Simulation summary

When Y2RePt3Si4 (yttrium rhenium platinum silicide) (space group P-4m2) is calculated with PBEsol, the calculated E_g is 0.00 eV.

We ran MN15-L on Sr2HfNbS6 (space group P4/mmm) and found that its density of electronic states g(E) within roughly 0.2 eV on either side of the Fermi level is 0.224 states/eV per atom.

We ran SevenNet-l3i5+D3(BJ) (machine-learned potential) on Cs2KHfOF5 (space group I4mm) (remark: without LO-TO splitting) and found that its highest Γ-point phonon frequency is 748 cm-1.

When Hf2TaPdSi4 (hafnium tantalum palladium silicide) (space group Pmm2) is calculated with r2SCAN, the volumetric mass density is 9.737 g/cm^3, the ⟨d_NN⟩ is 2.565 Å, the lattice parameter a is 3.849 Å, the b-axis length is 6.917 Å, the c is 4.846 Å and the average Pd-site bond length (6 nearest neighbors) is 2.497 Å.

We ran LDA on CoPtAg2Al4 intermetallic (space group P4mm) and found that its net spin moment is 0.06 μB/atom.

We ran PET-MAD-S 1.6 (machine-learned potential) on TaMo6 intermetallic (space group I4/mmm) and found that its volume is 16.1 Å³ per atom.

We ran r²SCAN+rVV10 on WRu4NiAl2 (space group R-3m) and found that its formation energy per atom is -0.36 eV per atom.

We ran MACE-MPA-0 (machine-learned potential) on ScNiO3 (scandium nickel oxide) (space group R3c) and found that its lowest optical phonon frequency at Γ (imaginary shown as negative) is 52.75 cm-1.

We ran HSE06 on Pb6Hg2TeSSe6 (space group I4mm) and found that its calculated E_g is 0.00 eV.

We ran PBEsol+DMFT on CsTiSe2 (cesium titanium selenide) (space group C2/c) (-3% biaxial strain parallel to (100), zero out-of-plane strain) and found that its largest lasting magnetic moment of any d shell in the paramagnetic regime is 0.666 μB, its largest instantaneous d-electron local moment is 1.564 μB and its quasiparticle mass enhancement 1/Z is 2.106.

We ran HSE06 on HfTi2CrC4 (hafnium titanium chromium carbide) (space group C2/m) and found that its volume is 10.4 Å³ per atom.

We ran HSE06 on ordered Hg0.25Zn0.75S0.25Se0.75 (space group Cm) and found that its calculated direct gap E_g,dir is 1.589 eV.